Simulation summary

With PBE0-D3(BJ)//ωB97X-D3(BJ), we obtain for the gas-phase dissociative electron attachment e⁻ + BEt2Cl → BEtCl + C2H5⁻ (remark: not checked against measurements) a thermochemical threshold at 0 K of 4.56 eV.
Calculations on layered hexagonal GaN doped with 8.33 cat% La, held flat (Ga₄₄La₄N₄₈ SQS supercell, one configuration, coherent with wurtzite (0001) at +2% biaxial strain) with DFT-LDA (remark: not checked against measurements) yield an a-axis lattice parameter of 3.287 Å and a lattice parameter c of 4.948 Å.